DFT results

r²SCAN+rVV10//rev-vdW-DF2 predicts that the reaction SiHCl3* → SiHCl2* + Cl* on Si-terminated IrSi(011) (axes b < a < c) precovered with 7.6 Cl per nm² (1.57 nm² of surface per periodic cell) (remark: the same calculation in rev-vdW-DF2 missed its lab check on clean surfaces' barriers; the layer rearranges into a higher form than its reference, and a lower one may exist; the clean surface's value is doubtful) has a ΔE<sub>TS</sub> relative to the clean surface (gas-phase reference for both) of 1.85 eV.
rev-vdW-DF2 gives the reaction HCHO* → CH2* + O* on Ru(0001) precovered with 1.3 hfac per nm² (1.59 nm² cell, hfac: hexafluoroacetylacetonate) (remark: this method missed its lab check on clean surfaces' barriers; the clean surface's cell may differ in width) a ΔE<sub>TS</sub> relative to the clean surface (gas-phase reference for both) of -0.01 eV.
rev-vdW-DF2 predicts that the elementary step Ni(CH<sub>2</sub>CHCH<sub>2</sub>)<sub>2</sub>* → Ni(CH<sub>2</sub>CHCH<sub>2</sub>)(CH<sub>2</sub>CHCH)* + H* over Al/Ni-terminated NiAl(110) with 12.8 Al adatoms per nm² (0.94 nm² of surface per periodic cell) (remark: this method missed its lab check on clean surfaces' barriers; the surface itself rearranges; it binds differently on the clean surface) has a ΔE<sub>TS</sub> relative to the clean surface (gas-phase reference for both) of -0.70 eV.
rev-vdW-DF2 predicts that the reaction SiH3Cl* → SiH2Cl* + H* on Si-terminated CoSi2(111) precovered with 5.4 Co per nm² (1.12 nm² cell) (remark: this method missed its lab check on clean surfaces' barriers; it binds differently on the clean surface; DFT didn't follow the whole path; the clean surface's value is doubtful) has a ΔE<sub>TS</sub> relative to the clean surface (gas-phase reference for both) of -2.38 eV.
optB88-vdW//rev-vdW-DF2 gives the reaction SiH3CH3* → CH3* + SiH3* on Si-terminated PtSi(011) (axes b < a < c) precovered with 17.7 Pt per nm² (1.58 nm² of surface per periodic cell) (remark: the same calculation in rev-vdW-DF2 missed its lab check on clean surfaces' barriers; only an estimate, as no saddle converged; it binds differently on the clean surface) a ΔE<sub>TS</sub> relative to the clean surface (gas-phase reference for both) of -0.67 eV.
RPBE//rev-vdW-DF2 predicts that H<sub>2</sub>* + I* → HI* + H* at the (111) facet of Al<sub>3</sub>Sc terminated by both Al and Sc, with 6.0 I per nm² already preadsorbed (1.16 nm² of surface per periodic cell) (remark: the barrier may be too high, as the path starts above the reactants' lowest state; it binds differently on the clean surface) has a ΔE<sub>TS</sub> relative to the clean surface (gas-phase reference for both) of 0.88 eV.
RPBE//rev-vdW-DF2 predicts that the elementary step Si<sub>2</sub>Cl<sub>6</sub>* → SiCl<sub>2</sub>SiCl<sub>3</sub>* + Cl* on CoSi(100) (Co/Si termination) precovered with 6.8 Cl nm⁻² (1.17 nm² of surface per periodic cell) (remark: it binds differently on the clean surface) has a ΔE<sub>TS</sub> relative to the clean surface (gas-phase reference for both) of 4.13 eV.
r²SCAN+rVV10//rev-vdW-DF2 gives CH<sub>3</sub>CH<sub>2</sub>OH* → CH<sub>2</sub>CH<sub>2</sub>OH* + H* on acac-precovered Ir(111) (3.1 acac/nm²) (1.61 nm² cell, acac: acetylacetonate) (remark: the same calculation in rev-vdW-DF2 missed its lab check on clean surfaces' barriers; the layer has a lower arrangement that the search missed; the layer rearranges into a higher form than its reference, and a lower one may exist; the search may have missed a lower arrangement of the layer; the clean surface's cell may differ in width) a ΔE<sub>TS</sub> relative to the clean surface (gas-phase reference for both) of 0.83 eV.
RPBE//rev-vdW-DF2 predicts that the reaction RuCp2* → Ru(cyclo[CCHCHCHCH])(Cp)* + H* on Al-terminated RuAl(100) precovered with 16.1 H per nm² (1.61 nm² of surface per periodic cell) (remark: the barrier may be too high, as the path starts above the reactants' lowest state; the barrier may be too low, as DFT didn't follow the whole path; it binds differently on the clean surface) has a ΔE<sub>TS</sub> relative to the clean surface (gas-phase reference for both) of -0.98 eV.
r²SCAN+rVV10//rev-vdW-DF2 predicts that the elementary step AlCl₃* → AlCl₂* + Cl* on the Al termination of Al₃Ti(110) at 8.6 nm⁻² Br precoverage (surface cell area 1.4 nm²) (remark: the same calculation in rev-vdW-DF2 missed its lab check on clean surfaces' barriers; the layer has a lower arrangement that the search missed; the surface itself rearranges; the layer rearranges into a higher form than its reference, and a lower one may exist; may include a further rebuilding of the surface; only an estimate, as no saddle converged; it binds differently on the clean surface) has a ΔE<sub>TS</sub> relative to the clean surface (gas-phase reference for both) of 2.32 eV.
rev-vdW-DF2 predicts that the reaction Ti(CH3)Cl3* → TiCl3* + CH3* on Al-terminated γ-TiAl(110) precovered with 6.6 C2H5 per nm² (1.37 nm² of surface per periodic cell) (remark: this method missed its lab check on clean surfaces' barriers; the barrier may be far too high, as the path may not begin at the reactant's lowest pose; the surface itself rearranges; the layer rearranges into a higher form than its reference, and a lower one may exist; may include a further rebuilding of the surface; it binds differently on the clean surface) has a ΔE<sub>TS</sub> relative to the clean surface (gas-phase reference for both) of 4.19 eV.
r²SCAN+rVV10//rev-vdW-DF2 gives the formation of 2 NH<sub>2</sub>* from N<sub>2</sub>H<sub>4</sub>* on Mo(321) at a precoverage of 3.0 (CH<sub>3</sub>)<sub>3</sub>CN nm⁻² (1.67 nm² of surface per periodic cell) (remark: the same calculation in rev-vdW-DF2 missed its lab check on clean surfaces' barriers; the layer has a lower arrangement that the search missed; the layer rearranges into a higher form than its reference, and a lower one may exist; the search may have missed a lower arrangement of the layer; the clean surface's cell may differ in width) a ΔE<sub>TS</sub> relative to the clean surface (gas-phase reference for both) of 0.35 eV.
r²SCAN+rVV10//rev-vdW-DF2 predicts that the reaction HCl* → Cl* + H* on Al/Ir-terminated IrAl(110) precovered with 7.8 Cl per nm² (1.02 nm² of surface per periodic cell) (remark: the same calculation in rev-vdW-DF2 missed its lab check on clean surfaces' barriers; the barrier may be too high, as the path starts above the reactants' lowest state; the layer rearranges into a higher form than its reference, and a lower one may exist; the clean surface's value is doubtful) has a ΔE<sub>TS</sub> relative to the clean surface (gas-phase reference for both) of 0.82 eV.
r²SCAN+rVV10//rev-vdW-DF2 gives the reaction Rh(C2H4)2(acac)* → Rh(C2H4)2* + acac* on Rh(111) precovered with 10.2 Si per nm² (1.57 nm² cell, acac: acetylacetonate) (remark: the same calculation in rev-vdW-DF2 missed its lab check on clean surfaces' barriers; the saddle has no imaginary mode on a rigid slab; the surface itself rearranges; the slab's lower magnetic state isn't used; the clean surface's value is doubtful) a ΔE<sub>TS</sub> relative to the clean surface (gas-phase reference for both) of -1.57 eV.
rev-vdW-DF2 predicts that the decomposition of SiH<sub>3</sub>Cl* to SiH<sub>2</sub>Cl* + H* over silicon-terminated tetragonal MoSi<sub>2</sub>(112) with preadsorbed bromine (6.5 atoms/nm²) (1.24 nm² of surface per periodic cell) (remark: this method missed its lab check on clean surfaces' barriers; the layer has a lower arrangement that the search missed; the barrier may be too high, as the path starts above the reactants' lowest state; the surface itself rearranges; the layer rearranges into a higher form than its reference, and a lower one may exist; it binds differently on the clean surface) has a ΔE<sub>TS</sub> relative to the clean surface (gas-phase reference for both) of 0.64 eV.
RPBE//rev-vdW-DF2 gives SiCl<sub>2</sub>* → SiCl* + Cl* on N-precovered, Si-terminated Mo<sub>3</sub>Si(110) (14.8 N/nm²) (1.35 nm² of surface per periodic cell) (remark: the layer has a lower arrangement that the search missed; the surface itself rearranges; may include a further rebuilding of the surface) a ΔE<sub>TS</sub> relative to the clean surface (gas-phase reference for both) of 0.57 eV.
optB88-vdW//rev-vdW-DF2 gives SiH<sub>3</sub>CH<sub>3</sub>* → SiH<sub>2</sub>CH<sub>3</sub>* + H* on the Si-terminated MnP-type RhSi(011) surface (b < a < c setting) with 12.6 Si nm⁻² preadsorbed (1.58 nm² of surface per periodic cell) (remark: the same calculation in rev-vdW-DF2 missed its lab check on clean surfaces' barriers; the search may have missed a lower arrangement of the layer; it binds differently on the clean surface) a ΔE<sub>TS</sub> relative to the clean surface (gas-phase reference for both) of 0.68 eV.
rev-vdW-DF2 gives the decomposition of SiH<sub>3</sub>CH<sub>3</sub>* to SiH<sub>2</sub>CH<sub>3</sub>* + H* over silicon-terminated tetragonal WSi<sub>2</sub>(112) with preadsorbed fluorine (16.9 atoms/nm²) (1.24 nm² of surface per periodic cell) (remark: this method missed its lab check on clean surfaces' barriers; the layer has a lower arrangement that the search missed; the surface itself rearranges; counts from the reactant's rearranged layer; the top may be too high, as its layer is in a higher form than the reactant's; may include a further rebuilding of the surface; it binds differently on the clean surface) a ΔE<sub>TS</sub> relative to the clean surface (gas-phase reference for both) of 1.52 eV.
optB88-vdW//rev-vdW-DF2 gives the surface reaction NiCl<sub>2</sub>* + H* ⟶ NiCl* + HCl* over Si-terminated NiSi<sub>2</sub>(111) with 7.8 nm⁻² of preadsorbed H (1.15 nm² of surface per periodic cell) (remark: the same calculation in rev-vdW-DF2 missed its lab check on clean surfaces' barriers; the layer rearranges into a higher form than its reference, and a lower one may exist) a ΔE<sub>TS</sub> relative to the clean surface (gas-phase reference for both) of 0.69 eV.
optB88-vdW//rev-vdW-DF2 predicts that the reaction Ti(CH3CH(CH3)O)4* → Ti(CH3CH(CH3)O)3(CH3C(CH3)O)* + H* on Si-terminated C54-TiSi2(111) precovered with 3.3 N(CH3)2 per nm² (1.82 nm² of surface per periodic cell) (remark: the same calculation in rev-vdW-DF2 missed its lab check on clean surfaces' barriers; it binds differently on the clean surface) has a ΔE<sub>TS</sub> relative to the clean surface (gas-phase reference for both) of 1.49 eV.
r²SCAN+rVV10//rev-vdW-DF2 predicts that the reaction Ni(PF3)* → Ni* + PF3* on Ni-terminated δ-Ni2Si(100) (axes b < a < c) precovered with 8.6 SiCl per nm² (1.05 nm² of surface per periodic cell) (remark: the same calculation in rev-vdW-DF2 missed its lab check on clean surfaces' barriers; the layer has a lower arrangement that the search missed; the layer rearranges into a higher form than its reference, and a lower one may exist; it binds differently on the clean surface; the clean surface's value is doubtful) has a ΔE<sub>TS</sub> relative to the clean surface (gas-phase reference for both) of 1.30 eV.
optB88-vdW//rev-vdW-DF2 gives the reaction Si3H8* → SiH3SiHSiH3* + H* on Si-terminated TaSi2(10-12) precovered with 11.8 Si per nm² (1.53 nm² cell) (remark: the same calculation in rev-vdW-DF2 missed its lab check on clean surfaces' barriers; it binds differently on the clean surface) a ΔE<sub>TS</sub> relative to the clean surface (gas-phase reference for both) of 0.48 eV.
r²SCAN+rVV10//rev-vdW-DF2 gives bond scission in HCN* yielding CH* + N* on Si-terminated NbSi<sub>2</sub>(10-12) after adsorption of an additional 3.9 Si atoms nm⁻² (1.53 nm² of surface per periodic cell) (remark: the same calculation in rev-vdW-DF2 missed its lab check on clean surfaces' barriers; the search may have missed a lower arrangement of the layer; the clean surface was searched harder than the layer) a ΔE<sub>TS</sub> relative to the clean surface (gas-phase reference for both) of 0.71 eV.
r²SCAN+rVV10//rev-vdW-DF2 gives the reaction Cu(hfac)(vtms)* → Cu(vtms)* + hfac* on Al-terminated θ-CuAl2(001) precovered with 1.6 CH3CH(CH2)CH3 per nm² (1.83 nm² cell, hfac: hexafluoroacetylacetonate, vtms: vinyltrimethylsilane, SiC5H12) (remark: the same calculation in rev-vdW-DF2 missed its lab check on clean surfaces' barriers; the layer has a lower arrangement that the search missed; the clean surface's value is doubtful) a ΔE<sub>TS</sub> relative to the clean surface (gas-phase reference for both) of -0.09 eV.